First-principles data

Crystal  System  Theory  Remark  Log10 of the rate constant in cm³ molecule⁻¹ s⁻¹ (100 °C, high-pressure limit)  Log10 of the rate constant in cm³ molecule⁻¹ s⁻¹ (200 °C, high-pressure limit)  Log10 of the rate constant in cm³ molecule⁻¹ s⁻¹ (300 °C, high-pressure limit)  Log10 of the rate constant in cm³ molecule⁻¹ s⁻¹ (400 °C, high-pressure limit)
reaction of Ti(CH₃)Cl₃ with HI to form Ti(CH₃)Cl₂I and HCl in the gas phase  -  transition-state theory with Eckart tunneling on PW6B95-D3(BJ)//ωB97X-D3(BJ)  the same calculation in ωB97M-V missed its lab check on rates  -20.5  -18.9  -17.8  -17.0
vapor-phase ligand metathesis of TaH₂I₃ with SiH₄ giving TaH₃I₂ and SiH₃I  -  transition-state theory with Eckart tunneling on ωB97M-V//ωB97X-D3(BJ)  not checked against measurements  -25.3  -22.8  -21.2  -20.0
vapor-phase ligand metathesis of ZrF₄ with SiCl₄ giving ZrClF₃ and SiCl₃F  -  transition-state theory with Eckart tunneling on ωB97M-V//ωB97X-D3(BJ)  not checked against measurements; part of the path wasn't followed, so the barrier may be higher  -21.1  -19.7  -18.8  -18.1
the gas-phase protolysis ReCl5 + H2O2 → Re(OOH)Cl4 + HCl  -  transition-state theory with Eckart tunneling on CCSD(T)//ωB97X-D3(BJ)  the same calculation in ωB97M-V missed its lab check on rates; strong spin-orbit coupling is left out; its basis overbinds saddles with such heavy atoms, so the barrier is probably too low  -16.2  -15.8  -15.5  -15.2
the gas-phase oxygen transfer Pt(CH3)2(CO) + N2O → PtO(CH3)2(CO) + N2  -  transition-state theory with Eckart tunneling on PW6B95-D3(BJ)//ωB97X-D3(BJ)  the same calculation in ωB97M-V missed its lab check on rates; a lower saddle may exist; a far lower saddle may exist  -33.7  -29.3  -26.4  -24.3
gas-phase abstraction from Al(C₂H₅)₃ by NH₂ to form Al(CH₃CH)(C₂H₅)₂ and NH₃  -  transition-state theory with Eckart tunneling on r2SCAN-D4//ωB97X-D3(BJ)  in ωB97M-V at 300 °C it's limited by collisions, so only an upper bound; overstated, as the saddle lies below the reactants  -9.2  -9.2  -9.1  -9.1
reaction of MoO(NH₂)₂Cl₂ with NH₃ to form MoO(NH₂)₃Cl and HCl in the gas phase  -  transition-state theory with Eckart tunneling on PBE0-D3(BJ)//ωB97X-D3(BJ)  the same calculation in ωB97M-V missed its lab check on rates; a lower saddle may exist  -19.3  -18.2  -17.4  -16.8
gas-phase abstraction Cu(P(CH3)3)(acac) + CH3 → Cu(P(CH2)(CH3)2)(acac) + CH4  acac: acetylacetonate  transition-state theory with Eckart tunneling on ωB97M-V//ωB97X-D3(BJ)  not checked against measurements  -19.2  -18.2  -17.4  -16.8
gas-phase ligand exchange Mo((CH3)3CN)2(N(CH3)2)2 + SiH(CH3)3 → MoH((CH3)3CN)2(N(CH3)2) + Si(CH3)3(N(CH3)2)  -  transition-state theory with Eckart tunneling on PW6B95-D3(BJ)//ωB97X-D3(BJ)  not checked against measurements  -26.0  -24.2  -23.0  -22.1
the gas-phase protolysis ScBr3 + CH3C(O)OH → Sc(CH3C(O)O)Br2 + HBr  -  transition-state theory with Eckart tunneling on CCSD(T)//ωB97X-D3(BJ)  the same calculation in ωB97M-V missed its lab check on rates; in ωB97M-V at 300 °C it's limited by collisions, so only an upper bound; overstated, as the saddle lies below the reactants; its basis overbinds saddles with such heavy atoms, so the barrier is probably too low  -9.5  -9.5  -9.4  -9.4
the gas-phase abstraction Co(Me-amd)2 + H → Co(CH3NC(CH3)NCH2)(Me-amd) + H2  Me-amd: N,N'-dimethylacetamidinate  transition-state theory with Eckart tunneling on PBE0-D3(BJ)//ωB97X-D3(BJ)  not checked against measurements; spin-contaminated; part of the path wasn't followed, so the barrier may be higher; overstated, as the saddle lies below the reactants  -8.8  -9.2  -9.5  -9.8
reaction of Ta(OH)₂Cl₃ with H₂O to form Ta(OH)₃Cl₂ and HCl in the gas phase  -  transition-state theory with Eckart tunneling on PBE0-D3(BJ)//ωB97X-D3(BJ)  the same calculation in ωB97M-V missed its lab check on rates  -14.2  -14.1  -14.0  -13.8